Compound, Case, Theory, Remark, "EB(B 1s) (adsorbate-free surface E_vac = 0, calibrated to one experimental line) [eV]"
"dried amorphous SiO2, with strained, exposed Si and 1.4 free OH per nm²", "B atom (bonded to 3 Cl, and to O of the surface) of intact adsorbed BCl3, coverage 0.69 per nm²", r²SCAN ΔSCF on r²SCAN+rVV10 geometries, "its lab check passed, but had no case like this; one small patch, and a learned potential made the glass; the surface is metastable, as it has a lower form; at best metastable, as a reacted form is lower", 198.90
silicon (100) surface in the 2×1 reconstruction with one fluorine atom bonded to each dimer atom, "B atom (in BCl2; bonded to 2 Cl, and to F of the surface) of reacted BCl3 (split into BCl2F (with F from the slab, with no bond to the surface) and Cl (on Si)), 0.85 nm⁻² coverage", r²SCAN ΔSCF on r²SCAN+rVV10 geometries, "its lab check passed, but had no case like this; other products may be lower; less sure, as electrons probably drifted into a level that the hole pulls down", 199.94
hydroxylated alpha-phase Al2O3 (0001) with 15.3 × 10¹⁴ bridging OH groups per cm², "B atom (in BCl2; bonded to 2 Cl, and to O of the surface) of the adsorbed product of the step O-H* + BCl3 → O-BCl2* + HCl, 0.73 nm⁻² coverage", HSE06 ΔSCF on r²SCAN+rVV10 geometries, "its lab check passed, but had no case like this; the product may have lower forms; less sure, as electrons probably drifted into a level that the hole pulls down", 197.52
hydroxyl-covered monoclinic HfO2(-111) with OH densities of 2.3 nm⁻² (terminal) and 2.3 nm⁻² (bridging), "B atom (bonded to 4 H and B; one of 2 alike) of intact adsorbed B2H6, 0.76 nm⁻² coverage", HSE06 ΔSCF on r²SCAN+rVV10 geometries, "its lab check passed, but had no case like this; at best metastable, as a reacted form is lower", 195.48